First-principles data

α-cristobalite SiO2(101) surface with 4.9 single silanol groups/nm², reaction Mg-O-H* + SiCl4 → Mg-O-SiCl3* + HCl (next cycle's ligand exchange; following O-H* + MgCp2 → O-Mg(C5H5)* + CpH and then O-Mg(C5H5)* + H2O → O-Mg(OH)* + CpH; the grafted Mg is bonded to two O and one OH of the surface), slab area 1.63 nm² per cell | transition-state theory on r2SCAN+rVV10 (remark: this method missed its lab check on barriers; a higher saddle may lie on the way; the products lie above the transition state; the starting surface has a lower form) | log10 k (s⁻¹) from an intermediate, T = 100 °C: 8.4 | log10 k (s⁻¹) from an intermediate, T = 200 °C: 9.2 | log10 k (s⁻¹) from an intermediate, T = 300 °C: 9.7 | log10 k (s⁻¹) from an intermediate, T = 400 °C: 10.0
YCl3···CH3OH precursor complex on the gas-phase protolysis pathway to Y(CH3O)Cl2 + HCl, spin singlet | ωB97X-D3(BJ) | ΔS(298 K, 1 bar) relative to separated reactants: -125.9 J/(mol K) | Hirshfeld partial charge summed over the first reactant's atoms: -0.30 e
amorphous In-Ga-Zn-O (In:Ga:Zn = 2:3:1), O atom (bonded to 3 Ga; 2.25 Å from the defect) at interstitial H (charge -1; as H on metal; nearest metals Ga at 1.6 Å, Ga at 2.3 Å, Ga at 2.5 Å, Ga at 2.7 Å and Ga at 3.0 Å) | r2SCAN (remark: not checked against measurements; a learned potential made the glass; usually not the lowest form at this charge; without the cell's charged background, about 0.2 eV higher per unit of positive charge; with the core hole its sign may differ) | ΔE_B(O 1s, initial state) with respect to the pristine-film O average: 0.08 eV | initial-state oxygen 1s core-electron binding energy minus that of the same atom without the defect: -0.11 eV
single Ni adatom at a close-packed step of Au(100) | r2SCAN+rVV10 (remark: this method missed its lab check on barriers) | migration barrier on the upper terrace, by hopping: 0.919 eV | E_a for hopping along the step foot: 0.604 eV | E_hop for descent over the step (from the upper edge): 1.109 eV | Schwoebel barrier for hopping over the step edge (descent saddle less terrace saddle): 0.176 eV | energy barrier for an adatom at the upper step edge to descend by exchange with a step-edge atom: 0.337 eV | Ehrlich-Schwoebel (ES) barrier, exchange mechanism, as descent saddle minus terrace saddle: -0.595 eV
acac adsorbed on Al/Ru-terminated RuAl(110), acac: acetylacetonate | RPBE//rev-vdW-DF2 (remark: the same calculation in rev-vdW-DF2 missed its lab check) | formation energy w.r.t. CH4(g) + H2O(g) + H2(g): 5.92 eV
gaseous Mo(CO)5(PMe3), name: pentacarbonyl(trimethylphosphine)molybdenum | binary-encounter-Bethe (BEB) theory on G0W0 levels//ωB97X-D3(BJ) (remark: not checked against measurements) | total electron-impact ionization cross section at 8 eV: 0.233 Å² | total electron-impact ionization cross section at 10 eV: 1.45 Å² | total electron-impact ionization cross section at 12 eV: 2.82 Å² | total electron-impact ionization cross section at 15 eV: 5.26 Å² | total electron-impact ionization cross section at 20 eV: 12.4 Å² | total electron-impact ionization cross section at 30 eV: 23.2 Å²
the gas-phase addition W((CH3)3CN)2(N(CH3)2)2 + HCl → W((CH3)3CNH)((CH3)3CN)(N(CH3)2)2Cl | transition-state theory with Eckart tunneling on ωB97M-V//ωB97X-D3(BJ) (remark: not checked against measurements; overstated, as the saddle lies below the reactants; may be far slower at low pressure) | log10 of the bimolecular rate constant in cm³/(molecule·s) at 100 °C (high-pressure limit): -10.2 | log10 of the bimolecular rate constant in cm³/(molecule·s) at 200 °C (high-pressure limit): -10.9 | log10 of the bimolecular rate constant in cm³/(molecule·s) at 300 °C (high-pressure limit): -11.4 | log10 of the bimolecular rate constant in cm³/(molecule·s) at 400 °C (high-pressure limit): -11.7
gas-phase protolysis Ti(N(CH3)2)2Cl2 + HCl → Ti(N(CH3)2)Cl3 + HN(CH3)2 | ωB97M-V//ωB97X-D3(BJ) (remark: this method missed its lab check on activation energies) | enthalpic barrier at 298 K from infinitely separated reactants along the singlet reaction path: -11.0 kJ mol⁻¹
homogeneous gas-phase protolytic reaction between AlF3 and PH3 producing Al(PH2)F2 and HF | transition-state theory with Eckart tunneling on CCSD(T)//ωB97X-D3(BJ) (remark: the same calculation in ωB97M-V missed its lab check on rates) | log10 of the bimolecular rate constant in cm³/(molecule·s) at 100 °C (high-pressure limit): -27.4 | log10 of the bimolecular rate constant in cm³/(molecule·s) at 200 °C (high-pressure limit): -24.3 | log10 of the bimolecular rate constant in cm³/(molecule·s) at 300 °C (high-pressure limit): -22.2 | log10 of the bimolecular rate constant in cm³/(molecule·s) at 400 °C (high-pressure limit): -20.7
amorphous gallium-zinc oxide (1:2 Ga:Zn), O atom (bonded to 1 Ga and 2 Zn; 3.30 Å from the defect) at an O vacancy (charge 0; the missing O was bonded to 1 Ga and 3 Zn; nearest metals Zn at 1.6 Å, Zn at 1.7 Å, Ga at 1.8 Å, Zn at 2.3 Å and Zn at 3.5 Å) | LAK on r2SCAN geometries (remark: such values missed their lab check; a learned potential made the glass) | C_Q (e²qQ/h) of ¹⁷O: 5.15 MHz
Si on Hf's site near the interface of monoclinic HfO2(001) on amorphous SiO2, 5.8 Å into the monoclinic HfO2 from interface 1, at a site bonded to 7 O | HSE06 (remark: one site in one model; includes a wider rearrangement of the stack; involves a charge at which the stack's own anions bond to each other; this method missed its lab check; includes rebonding) | mass-weighted atomic displacement on charge capture or emission, ΔQ (+2/0): 11.4 amu^½ Å
elementary reaction Hhfac* → hfac* + H* at the (100) face of rhodium, Hhfac: hexafluoroacetylacetone (enol), hfac: hexafluoroacetylacetonate | r2SCAN+rVV10//rev-vdW-DF2 (remark: not checked against measurements) | reaction energy for separately adsorbed reactants and products: -0.05 eV
amorphous Ta2O5 with 4.7 OH per nm², surface O atom (bonded to H and Ta, and to Hf of the adsorbate; level with the adsorbate-free surface's top heavy atom) beside the adsorbed product of the step O-H* + O-Hf(NMe2)3* → (O)2Hf(NMe2)2* + HNMe2 (earlier: Hf(NMe2)4 binds at O-H and loses NMe2 as HNMe2), coverage 0.79 per nm² | r2SCAN on r2SCAN+rVV10 geometries (remark: one small patch, and a learned potential made the glass; the surface is metastable, as it has a lower form; the product may have lower forms) | net Bader charge of the oxygen atom in the ground state: -1.31 e | QTAIM charge of O in the presence of the core hole, including the hole's charge: -0.80 e
o-ZrO2 (Pca2₁, polar), coherent with the (101) plane of the polar phase at -3% biaxial strain, in its own most stable orientation | LDA (remark: not checked against measurements) | calculated band gap: 3.88 eV
uncovered GaAs (110) crystal face, etch step (*As)2(*AsH)GaCl → the surface without it + GaCl(g) (GaCl leaving; once the site has reacted with 1 HCl), supercell cross-section 1.35 nm² | HSE06-D3(BJ)//r2SCAN+rVV10 (remark: not checked against measurements; a spin crossing wasn't calculated; it's only for a move to another site; the saddle may be that of another motion) | overall E_a (max. rise from any state to a later one, incl. desorption): 3.05 eV
amorphous indium-gallium oxide (3:1 In:Ga), O atom (bonded to 3 In and 1 Ga; 3.64 Å from the defect) at interstitial H (charge -1; as H on metal; nearest metals In at 2.0 Å, In at 2.1 Å, In at 2.1 Å, In at 2.4 Å and In at 4.0 Å) | r2SCAN (remark: such values missed their lab check; a learned potential made the glass; usually not the lowest form at this charge) | C_Q (e²qQ/h) of ¹⁷O: -2.03 MHz | quadrupole asymmetry parameter η: 0.69